Simulation summary

Task: estimate the r2SCAN+D3(BJ) result for monoclinic Mo3WTaS10 in Cm.
Answer: lattice parameter a 12.25 angstrom, b lattice parameter 3.210 angstrom, lattice parameter c 14.32 angstrom, D_calc 5.978 g/cc, average nearest-neighbor distance 2.405 angstrom and cell angle beta (conventional cell) 106.2 °

Task: estimate the r2SCAN result for a Br dopant on a Te site in cubic Zr7Te in Fm-3m (1 in 4).
Answer: lattice parameter a 8.981 angstrom, mean dopant-site bond length (CN = 12) 3.212 angstrom and change in average atomic volume 0.174 %

Task: estimate the r2SCAN result for tetragonal SnAg4Sr2Ge3 in P-4m2.
Answer: lattice parameter a 4.450 angstrom and lattice parameter c 11.40 angstrom

Task: estimate the PBEsol result for triclinic Tl2Se3 in P-1.
Answer: lattice parameter a 6.283 angstrom, b lattice parameter 6.841 angstrom and lattice parameter c 7.351 angstrom

Q: What does r2SCAN give for a P dopant on a S site in orthorhombic AgSbS in Pnma (1 in 8)?
A: The lattice parameter a is 12.36 angstrom, the b lattice parameter is 4.271 angstrom, the lattice parameter c is 6.142 angstrom, the mean dopant-site bond length (CN = 4) is 2.436 angstrom and the change in average atomic volume is -0.538 %.

Q: What does r2SCAN+rVV10 give for tetradymite-type Sb2SeTe2 in R-3m?
A: The lattice parameter a is 4.201 angstrom and the lattice parameter c is 30.39 angstrom.
As measured, it has a = 4.188, c = 29.937 Å (tetradymite type).

Task: estimate the r2SCAN result for an Ag dopant on a Nb site (7-fold site) in tetragonal Nb5Se4 in I4/m (1 in 15).
Answer: lattice parameter a 9.917 angstrom, lattice parameter c 3.518 angstrom, mean dopant-site bond length (CN = 7) 2.780 angstrom and change in average atomic volume 1.457 %

Task: estimate the r2SCAN result for a Cu dopant on a Cd site in monoclinic Zn3CdSe4 in Cm (1 in 4).
Answer: lattice parameter a 15.09 angstrom, b lattice parameter 4.033 angstrom, lattice parameter c 7.018 angstrom, mean dopant-site bond length (CN = 4) 2.415 angstrom and change in average atomic volume -2.200 %

Q: What does PBEsol give for an Ir dopant on a Co site in hexagonal Co3Rh in P63/mmc (1 in 18)?
A: The lattice parameter a is 5.102 angstrom, the lattice parameter c is 4.071 angstrom, the mean dopant-site bond length (CN = 12) is 2.554 angstrom and the change in average atomic volume is 1.264 %.

Q: What does r2SCAN give for In substituting for Zn (site 1 of 2) in Zn2SnSiAs4 in I-4 (1 in 8)?
A: The lattice parameter a is 5.785 angstrom, the lattice parameter c is 11.46 angstrom, the mean dopant-site bond length (CN = 4) is 2.624 angstrom and the change in average atomic volume is 2.631 %.

Q: What does HSE06 give for a Ge dopant on a S site (site 3 of 3) in wurtzite-stannite CdCu2SiS4 (12.5% Ge)?
A: The lattice parameter a is 7.893 angstrom, the b lattice parameter is 6.472 angstrom, the lattice parameter c is 6.258 angstrom, the mean dopant-site bond length (CN = 4) is 2.502 angstrom and the change in average atomic volume is 2.294 %.

Q: What does r2SCAN+D3(BJ) give for Ta substituting for Nb in Zr3NbTe8 in R-3m (1 in 4)?
A: The lattice parameter a is 7.785 angstrom, the lattice parameter c is 21.01 angstrom, the mean dopant-site bond length (CN = 6) is 2.816 angstrom and the change in average atomic volume is 0.022 %.

Q: What does r2SCAN give for tetragonal Co4LaCaP4 in P4/mmm?
A: The lattice parameter a is 3.834 angstrom and the lattice parameter c is 10.21 angstrom.

Task: estimate the r2SCAN result for tetragonal GaPd2Mg in P4/mmm.
Answer: lattice parameter a 4.330 angstrom and lattice parameter c 3.176 angstrom

Task: estimate the r2SCAN result for rhombohedral CrTi3HfC5 in R3m.
Answer: lattice parameter a 3.075 angstrom and lattice parameter c 37.37 angstrom

Q: What does r2SCAN give for a Sn dopant on a Mg site in chalcopyrite MgSiAs2 (1 in 10)?
A: The lattice parameter a is 5.985 angstrom, the lattice parameter c is 10.59 angstrom, the mean dopant-site bond length (CN = 4) is 2.834 angstrom and the change in average atomic volume is 1.395 %.